Calculated properties

crystal; space group; functional; remark; maximum zone-center phonon frequency (no LO-TO splitting) [cm-1]
GeTiO3; Pm-3m, no. 221; vdW-DF-cx; without LO-TO splitting; 578
TlO4F; F-43m; SevenNet-l3i5 (machine-learned potential); without LO-TO splitting; 1086